First-principles data

At the optB86b-vdW level, a 4-layer stack of H-MoTe2 in AbA BcB CaC BcB stacking (sites lettered from the bottom, anions in capitals) (remark: not checked against measurements) shows an interlayer distance between the facing atomic planes of layers 1 and 2 from the bottom of 3.444 angstrom, an interlayer distance between the facing atomic planes of layers 2 and 3 from the bottom of 3.447 angstrom and an interlayer distance between the facing atomic planes of layers 3 and 4 from the bottom of 3.445 angstrom.

According to r2SCAN+rVV10, a parallel bilayer of PtSe2 on HfSe2 in AbC CaB stacking (registry given bottom first, anions in caps, strained to a shared lattice constant a) (remark: not checked against measurements) has an interlayer sliding energy measured from the AbC AbC registry of 89.87 meV per unit cell, an interlayer distance between facing atomic planes of 3.757 angstrom and a change in electrostatic potential from the bottom vacuum to the top vacuum of 64.9 mV.

At the rev-vdW-DF2 level, a CH3C adlayer on the Si-terminated IrSi(011) surface (axes b < a < c) (1.57 nm² surface supercell) (remark: not checked against measurements; the surface itself rearranges; lies above a mixture of thinner and denser layers in rev-vdW-DF2) shows an average formation energy per adsorbate at a coverage of 8.3 nm⁻², relative to gas-phase CH4 and H2 of 2.46 eV.

At the rev-vdW-DF2 level, adsorbed HF on the Mo–Si-terminated t-MoSi2(110) surface (t = tetragonal) (remark: this method missed its lab check) shows an adsorption energy, with more negative values meaning stronger binding of -0.36 eV.

According to LAK on r2SCAN geometries, an O atom (bonded to 1 In, 1 Ga and 2 Zn; 2.47 Å from the defect) at an O vacancy holding two H (charge 0; as two H on metals; the missing O was bonded to 3 In and 1 Zn; nearest metals Zn at 2.1 Å, In at 2.2 Å, In at 2.3 Å, In at 2.5 Å and Zn at 3.1 Å) in amorphous oxide with a metal composition of In:Ga:Zn = 4:2:3 (remark: such values missed their lab check; a learned potential made the glass) has a NQCC C_Q for ¹⁷O of -2.03 MHz.

According to ωB97X-D3(BJ), the gas-phase silylation reaction SiH(CH3)3 + SiH4 → CH3SiH(CH3)SiH3 + CH4 has a ΔS of reaction at 1 bar and 298 K of 14.4 J/(mol K) and a ΔZPVE from reactants to products of 4.4 kJ/mol.

At the r2SCAN+rVV10 level, rhenium adatom on freestanding polycrystalline-type graphene with a 21.8° tilt grain boundary of pentagon-heptagon (5-7) dislocations (at the transition state for crossing the sheet) shows a perpendicular distance from the mid-plane of the sheet of 0.24 angstrom, a Bader charge of Re of 1.35 e, a Hirshfeld moment on Re of 0.00 μB, a net spin moment of 0 μB, a r_min(Re–C) of 1.89 angstrom and an energy required to deform the sheet of 11.04 eV.

According to HSE06, near-interface H interstitial in SiO2/Si(111) (2.0 Å from interface 2 in a-SiO2, bonded to 1 O for q = +1 and to 1 H for q = -1) (remark: one site in one model; the defect moves or rebonds away from this site; this method missed its lab check) has an effective Hubbard correlation energy U of the defect at charge 0 of 0.15 eV.

At the LAK on r2SCAN geometries level, a Zn atom (bonded to 4 O; 3.48 Å from the defect) at interstitial H (charge -1; as H on metal; nearest metals Zn at 1.7 Å, Zn at 1.7 Å, Zn at 2.6 Å, Zn at 2.6 Å and Zn at 2.7 Å) in a-In-Zn-O (cation ratio In:Zn = 1:3) (remark: such values missed their lab check; a learned potential made the glass; usually not the lowest form at this charge) shows a C_Q (e²qQ/h) of ⁶⁷Zn of 16.5 MHz.

At the r²SCAN level, Pb3Na (Pm-3m) (r2SCAN-relaxed structure) shows a ρ₀λ product (constant mean free path approximation) of 10.1 ×10⁻¹⁶ Ω m².

According to r2SCAN ΔSCF, a Ga atom (with a share of the trapped electrons; neighbours O at 1.90, 1.90, 1.92 and 2.25 Å; nearest metal Ga at 2.48 Å; 1.78 Å from the defect) at an O vacancy (charge 0; the missing O was bonded to 4 Ga; nearest metals Ga at 1.5 Å, Ga at 1.8 Å, Ga at 2.3 Å, Ga at 2.3 Å and Ga at 3.4 Å) in amorphous Ga2O3 (remark: not checked against measurements; a learned potential made the glass) has a Ga 2p XPS binding energy shift vs. the mean over Ga atoms in the defect-free film of -0.62 eV.

According to HSE06 on r2SCAN geometries, an In atom (bonded to 6 O at 2.12 to 2.28 Å) in low-density amorphous structure of InGaZnO4 at 5.53 grams per cubic centimetre (non-defective cell, melt-quench realization 2) (remark: such values missed their lab check, which had only other elements; a learned potential made the glass) has a nuclear quadrupole interaction constant C_Q(¹¹⁵In) of -130 MHz.

According to r²SCAN, wurtzite Al0.75Sc0.25N alloyed with Gd at 8.33% of the cation sites (zero pressure, one Al32Sc12Gd4N48 SQS) (remark: the same calculation in r2SCAN+rVV10 missed its lab check) has a squared thickness-mode coupling factor k_t² of 15.5 %.

At the rev-vdW-DF2 level, an adlayer of CHC on Al/Rh-terminated RhAl(110) (1.01 nm² cell) shows a work function at a coverage of 4.9 per nm² of 4.28 eV, an average net Bader charge on each adsorbate at 4.9 nm^-2 of -1.10 e, a work function at a coverage of 5.9 per nm² of 4.16 eV, an average net Bader charge on each adsorbate at 5.9 nm^-2 of -1.12 e, a work function at a coverage of 7.9 per nm² of 3.78 eV and an average net Bader charge on each adsorbate at 7.9 nm^-2 of -0.77 e.

According to r2SCAN+rVV10//rev-vdW-DF2, atomic O on O-precovered Ru(10-15) (5.9 O/nm²) (1.69 nm² surface supercell) (remark: the same calculation in rev-vdW-DF2 missed its lab check on clean surfaces; the search may have missed a lower arrangement of the layer) has a formation energy w.r.t. H2O(g) + H2(g) of 0.04 eV.

According to PBEsol, wurtzite-type Al0.75Sc0.25N substituted with beryllium on 6.25% of the cation sites and compensating nitrogen vacancies on 2.08% of the nitrogen sites (zero pressure, one Al33Sc12Be3N47 SQS) (remark: not checked against measurements) has a cell length a of 3.219 angstrom and a c-axis lattice constant of 4.994 angstrom.

According to PBEsol, r-TiO2 (rutile phase) ((100) epitaxial film at a biaxial misfit strain of 0%, I212121 phase) (remark: not checked against measurements; its symmetry isn't settled) has a calculated band gap E_g of 1.9 eV.

At the B2GP-PLYP-D3(BJ)//ωB97X-D3(BJ) level, the gas-phase dissociative ionization e⁻ + InMe2(NC4H8) → InMe2 + NC4H8⁺ (rearranged) + 2 e⁻ (ligand: pyrrolidino) (remark: not checked against measurements) shows a thermochemical threshold E_th(0 K) of 7.88 eV.

According to RPBE, a 3-atom Ru cluster on TiN(111), with a full layer of NH in the places of the next N (lowest form found, unreacted with the surface) (remark: the same calculation in r2SCAN+rVV10 missed its lab check; rests on an intact structure that is metastable against reacting with the surface; an idealized termination) has an island binding energy per atom with respect to well-separated adatoms (> 0 if bound) of 0.37 eV, an energy cost of splitting off one atom as an isolated adatom of 1.17 eV, a per-atom energy with the bulk metal as zero of 3.13 eV and an E_b = (E_slab + n E_atom − E_cluster/slab)/n of 2.84 eV.

According to r2SCAN+rVV10, the reaction O-H* + SiMe2(tBu)(NMe2) → O-SiMe2(tBu)* + HNMe2 (SiMe2(tBu)(NMe2) = (tert-butyl)(dimethylamino)dimethylsilane) on amorphous SiO2 with 4.1 OH/nm² (1.45 nm² surface unit cell) (remark: this method missed its lab check on barriers; a lower path may exist; one patch of a glass that a learned potential made; the slab has a lower form) has an activation barrier from the adsorbed state of 0.76 eV and a transition-state level, with the zero of energy at the separated reactants of -0.30 eV.

At the PBEsol on r2SCAN geometries level, an Rh atom dissolved interstitially in amorphous Ta50N32O18 (geometry-optimized from the largest cavities, site average) (remark: not checked against measurements; a learned potential made the glass; the glass settled further at some sites) shows a dissolution energy relative to bulk Rh of -0.14 eV.

According to rev-vdW-DF2, Si2H6* → SiH3SiH2* + H* on the Si-terminated TaSi2(10-12) surface (remark: not checked against measurements; an adsorbate has partly split) has a ΔE_r (each adsorbed species calculated separately) of -0.46 eV.

At the rev-vdW-DF2//r2SCAN+rVV10 level, the reaction MoOF4 → MoOF3* + F* on clean Pt(111) (1.07 nm² surface unit cell) (remark: not checked against measurements; its electronic state is in doubt; the product is barely a minimum) shows a reaction energy from the separated reactants to the adsorbed products of 0.49 eV.

At the HSE06 on r2SCAN geometries level, the coherent twin boundary on (111) in InP (F-43m) (a rotation twin, under 2% tensile biaxial strain in the plane) shows an electron potential-energy step across the fault, towards the cation face of 0.029 eV.

At the r²SCAN level, O_i defect in amorphous In-Ga-Zn oxide, cation ratio In:Ga:Zn = 10:1:1 (q = -1, d(O–In) = 2.28, 2.36, 2.47 Å) (remark: a learned potential made the glass; a lower form of another sort isn't counted) shows a Bader charge of that O of -0.82 e.

At the rev-vdW-DF2 level, CH3C(CH3)NH adsorbed on the W(110) surface shows a shortest interfacial H–W bond, adsorbate H to surface W of 2.15 angstrom, a shortest interfacial C–W bond, adsorbate C to surface W of 2.24 angstrom, a shortest interfacial N–W bond, adsorbate N to surface W of 2.17 angstrom, a length of the longest C-C bond within the adsorbed species of 1.53 angstrom and a C–N bond length in the adsorbate of 1.49 angstrom.

At the scalar-relativistic MP2 level, the Sb–Ta pair (neutral atoms, isolated) (lowest electronic state found, unrestricted calculation) (remark: unlike r2SCAN's) shows a difference between the numbers of majority- and minority-spin electrons at 1.1 Å of 0.00, a difference between the numbers of majority- and minority-spin electrons at 1.8 Å of 0.00, a difference between the numbers of majority- and minority-spin electrons at 2 Å of 0.00, a difference between the numbers of majority- and minority-spin electrons at 2.2 Å of 0.00 and a difference between the numbers of majority- and minority-spin electrons at 2.4 Å of 0.00.

According to r²SCAN, an extra O atom in amorphous Ta50Si20N30 (in one cell, at the highest saddle of the easiest endless path, with nearby atoms Ta 2.02, Ta 2.17, Ta 2.27 Å away) (remark: a learned potential made the glass) has a Bader charge on O of -1.25 e, a partial atomic volume Ω_O (rough estimate) of 8.4 Å3 and a largest displacement of any host atom (here Si) of 1.08 angstrom.

According to transition-state theory on CCSD(T)//PBE0-D3(BJ), the gas-phase reaction AlH2F → AlH + HF (remark: not checked against measurements) has a log10 of the high-pressure-limit unimolecular rate constant k∞ in s⁻¹ at 200 °C of -23.7, a log10 of the high-pressure-limit unimolecular rate constant k∞ in s⁻¹ at 300 °C of -17.2 and a log10 of the high-pressure-limit unimolecular rate constant k∞ in s⁻¹ at 400 °C of -12.5.

At the r2SCAN-D4/SMD//B3LYP-D4 level, the aqueous cleavage of the Ga-O bond of Ga(OH)2(H2O)-OZn(OH)(H2O)2 (a cluster model of an oxide of In, Ga, Zn or Sn, such as IGZO or ITO) by HF with H3O⁺ (route starting with metal binding of the new group, in 1 M pre-associated etchant with 3 extra explicit solvent waters) (remark: this method missed its lab check; includes the metal's uptake of water; the metal may hold too few waters; forms with a further bridge, which can be much lower, were left out) shows a reactant-complex free energy at 25 °C, referenced to the free reactants of -70.9 kJ/mol, a Gibbs energy of activation Δ‡G for TS1 measured from the isolated reactants (formation of the Ga-F bond, 25 °C) of -40.7 kJ/mol, a relative Gibbs energy ΔG of the intermediate (bond uncleaved, incoming non-water group bound to the metal, 25 °C, separated reactants as zero) of -94.0 kJ/mol, a free-energy change from the separated reactants to the second transition state (Ga–O bond scission accompanied by hydrogen transfer) at 25 °C of -35.3 kJ/mol and a ΔG(separated reactants → product complex) at 25 °C of -79.2 kJ/mol.

According to LAK on r2SCAN geometries, an O atom (bonded to 1 In and 2 Ga at 1.86 to 2.06 Å) in amorphous oxide with a metal composition of In:Ga:Zn = 1:2:1 (non-defective cell, melt-quench realization 4) (remark: such values missed their lab check; a learned potential made the glass) has a NQCC C_Q for ¹⁷O of 3.98 MHz.

At the r2SCAN+rVV10 level, HfCp(NMe2)3 adsorbed on Co(0001), with a full layer of H in fcc hollows (coverage 1.19 per nm², intact) (remark: not checked against measurements) shows an E_ad (negative values indicate attraction to the surface) of -1.00 eV.